Simulation summary

At the r²SCAN level, the (100) face of monoclinic KAuBr3 (C2/m) (film thickness 16.2 Å) shows an ionization energy of 5.80 eV.